DFT results

spin-polarized r²SCAN+rVV10 on geometries relaxed without spin run on shorted FeCAP made of (001)-oriented Pca21 ZrO₂ and W(110) electrodes, 8 cation planes thick, bcc W strained to fit the film, abrupt single-domain model, polarization counted from cubic fluorite, with 1 O removed for each outermost cation at its top interface, at the top electrode (remark: the same calculation in r2SCAN+rVV10 missed its lab check; includes any change in the interface's bonding) finished: change in the electron barrier on polarization switching (pointing away from the electrode minus toward it) = 0.79 eV
r²SCAN+rVV10 run on a-SnO₂, reaction Sn-O + H2O → Sn-OH + H-O of one molecule with one Sn-O bond, scissile bond of 1.97 Å chosen to give a low-energy product, attacked Sn center 5-fold coordinated by O, departing O 2-fold by Sn with a bond angle of 142° (remark: this method missed its lab check on reaction energies; a learned potential made the glass; other bonds change too; the search is unsure in glasses with a metal; the attacked bond doesn't fully break) finished: free energy of reaction (each gas at 1 bar, 25 °C) = -1.05 eV, free energy of reaction (each gas at 1 bar, 400 °C) = -0.36 eV, free energy of reaction (each gas at 1 bar, 900 °C) = 0.52 eV
ωB97X-D3(BJ) run on the gas-phase protolysis Ru(acac)3 + HCl → Ru(acac)2Cl + Hacac, Hacac: acetylacetone (enol), acac: acetylacetonate finished: Ru-Cl distance (new bond in the first product) = 2.24 Å, Ru-Cl Mayer bond order (new bond in the first product) = 1.05, Hirshfeld charge on the Ru in the first product = 0.56 e, H-O distance (new bond in the second product) = 1.01 Å, H-O Mayer bond order (new bond in the second product) = 0.86
RPBE//rev-vdW-DF2 run on reaction Ni(CH2CHCH2)(Cp)* → Ni(CH2CCH2)(Cp)* + H* on Si-terminated NiSi2(111) precovered with 5.2 H per nm², cell cross-section 1.15 nm^2 (remark: the saddle is mainly another motion than the bond's breaking; the clean surface's value is doubtful) finished: energy of the transition state less that on the clean surface, both relative to the gas = 0.60 eV
DFT (r2SCAN) run on GaN, complex formed by interstitial nitrogen and interstitial nitrogen, charge +1, C1 symmetry, local vibrational mode: the 6th highest of 7, in a phonon gap (remark: its lab check passed, but had no case like this) finished: isotope shift of the harmonic wavenumber (¹⁵N in place of ¹⁴N at both of the defect's N) = -4.8 cm-1
DFT (LDA) run on polar orthorhombic (Pca21) HfO2 with Ca on 6.25% of the cation sites and compensating vacancies on 3.12% of the O sites, (001) film at -2% biaxial strain, one quasi-random Hf30Ca2O62 cell, uniform polarization reversal with oxygen crossing the cation planes, through Pbcm (remark: not checked against measurements) finished: switching barrier = 129.1 meV per formula unit, energy of the reversed state relative to the start, with the dopants left in place = -0.1 meV per formula unit, spontaneous polarization (half the charge switched along c) = 64.7 μC/cm²
r²SCAN+rVV10 run on Si(111) with each topmost Si atom capped by a single OH group, band of the rock of CH3 bonded to Si (mixed with the antisymmetric Si-C stretch of CH3 bonded to Si; the 2nd highest in wavenumber of 3 such; 2 modes per cell) at the reacting site after the step O-H* + SiMe3(NMe2) → O-SiMe3* + HNMe2, supercell cross-section 1.2 nm² (remark: an idealized termination; the product may have lower forms) finished: harmonic wavenumber (intensity-weighted mean) = 760 cm-1, harmonic wavenumber with D in place of H = 623 cm-1
r²SCAN ΔSCF on r²SCAN+rVV10 geometries run on bare Ta(110) surface, O atom (bonded to H and C, and to 2 Ta of the surface) of intact adsorbed acetic acid, areal coverage of 0.81 per square nanometer (remark: at best metastable, as a reacted form is lower) finished: core-level O 1s binding energy (from the Fermi level, calibrated to one measured line) = 534.18 eV